Calculated properties

Compound, Symmetry, Case, Functional, Remark, Result
H interstitial near where Si3N4 meets the (1-100) face of GaN, -, "host a-Si3N4, depth from interface 2: 1.3 Å, bonded neighbors: 1 N at q = +1, 1 Si at q = -1", HSE06 hybrid DFT, one site in one model, "integrated spin density in charge state -1 0.00 μ_B; nearest-neighbor distance of the H atom, to Si, charge state -1 1.499 Å; net atomic charge on the H atom from IAO population analysis, charge state -1 -0.19 e"
the reaction CoCp(CO)2(g) + 2/3 Si3H8(g) → CoSi2(s) + CpH(g) + 2 CO(g) + 13/6 H2(g), -, -, RPBE//rev-vdW-DF2, "this method missed its lab check, putting depositions too far uphill", electronic reaction energy ΔEr 0.10 eV; reaction free energy at 200 °C with each gas at 1 bar -2.00 eV; reaction free energy at 300 °C with each gas at 1 bar -2.41 eV; reaction free energy at 400 °C with each gas at 1 bar -2.80 eV
"solution-phase oxidation by ClO⁻ of the Si–Si linkage in Si(SiH3)(OH)2–SiH3 (a cluster mimicking silicon, with water as solvent)", -, "+3 explicit H₂O, c(etchant) = 1 mol/L, stepwise oxidation, alternative to the most favorable path found", ωB97M-V/C-PCM//B3LYP-D4, "this method missed its lab check; only the oxidant's O transfer was searched, and its Cl transfer may be much faster", Gibbs free energy of activation ΔG‡ at 25 °C for the greatest climb from the reactants or any previously reached minimum 42.7 kJ mol⁻¹
InP, No. 216, "ordered substitutional alloy with Si occupying 1/8 of the P sites, charge-neutral In8P7Si cell with F-43m symmetry, sheared on the (111) plane in the [11-2] direction, remaining stresses relaxed to zero", RPBE, not checked against measurements; earlier instabilities weren't tested, "τ_ideal (true shear stress, first peak) 4.06 GPa; engineering shear strain at peak shear stress 38.5 %; change in ideal shear strength relative to the pure host -7.9 %"
dissociation of adsorbed H2O2 into 2 adsorbed OH on Mo(110) at an acac precoverage of 2.3 nm⁻², -, "1.75 nm² cell, acac: acetylacetonate", rev-vdW-DF2, "this method missed its lab check on clean surfaces' barriers; the layer rearranges into a lower form than its reference; the layer has a lower arrangement that the search missed; no saddle, as the path falls straight to the products; a reactant or product has no intact minimum", maximum energy along the proposed path relative to the separately adsorbed products 4.89 eV
O vacancy near the interface of nitrided SiO2 on 4H-SiC(11-20), -, "a-SiO2 side, 3.4 Å from interface 1, site with 2 Si nearest neighbors", HSE06 hybrid DFT, one site in one model; one charge is only metastable; this method missed its lab check, "trap energy ET − EV for the +2/0 transition, with EV of 4H-SiC -0.36 eV; +2/0 ionization level below the CBM of 4H-SiC 3.49 eV; (+2/0) charge transition level above the a-SiO2 VBM 2.19 eV; CTL (+2/0) depth below the a-SiO2 CBM 5.28 eV; trap energy ET − EV for the +1/0 transition, with EV of 4H-SiC -0.91 eV; +1/0 ionization level below the CBM of 4H-SiC 4.04 eV"
Ni3Al, No. 221, "L12-ordered, fully relaxed [111] tensile test", DFT (PBEsol), not checked against measurements; approximate; only a few wavevectors were tested, "ideal strength (true stress, limited by phonon instability) 28.8 GPa; nominal tensile strain at the onset of instability 12.0 %"
single Ne atom on a freestanding h-BN monolayer with one B vacancy, -, translocation transition state, r2SCAN+rVV10, -, "opening enlargement, mean lateral displacement of the nearest N atoms away from the guest 0.25 Å"
clean (10-10)-oriented GaN surface, -, "C atom (in C4H10AlO; bonded to H, O and 2 C) of reacted AlMe2(OiPr) (split into C4H10AlO (on Ga and N) and CH3 (on Ga)), coverage 1.01 × 10¹⁴ cm⁻²", r2SCAN on r2SCAN+rVV10 geometries, other products may be lower, Bader atomic charge q(C) in the electronic ground state 0.49 e; atoms-in-molecules (AIM) charge on C with the core vacancy present and its charge counted -0.59 e; change in adsorbate Bader electron population from the ground state to the core-hole state (overestimates electron transfer) 0.17
gaseous Rh(CO)(CNMe), -, name: carbonyl(methyl isocyanide)rhodium, binary-encounter-Bethe (BEB) theory on G0W0 levels//ωB97X-D3(BJ), not checked against measurements, total electron-impact ionization cross section at 8 eV 0.275 Å²; total electron-impact ionization cross section at 10 eV 1.43 Å²; total electron-impact ionization cross section at 12 eV 2.65 Å²; total electron-impact ionization cross section at 15 eV 4.47 Å²; total electron-impact ionization cross section at 20 eV 7.85 Å²; total electron-impact ionization cross section at 30 eV 12.7 Å²
V_O–S complex near the a-HfO2/a-In2O3 interface, -, 0.0 Å into the a-HfO2 from interface 1, HSE06 hybrid DFT, one site in one model; the defect moves or rebonds away from this site; its depth differs with its charge; this method missed its lab check, "Fermi contact coupling of 33S at the atom carrying the most spin, charge state +5 138.7 MHz"
reaction of GaHF2 with H2 to form GaH2F and HF in the gas phase, -, -, PW6B95-D3(BJ)//ωB97X-D3(BJ), -, enthalpy of reaction at 298 K 78.1 kJ mol⁻¹